Computed values

L21 DyAu2In, (110) face, 4.9 Å slab by HSE06 => theoretical band gap 0.0 eV
LaZrTe3 (C2/m) by r2SCAN => lattice parameter along the a axis 15.82 Å, lattice parameter b 4.185 Å, cell length c 11.69 Å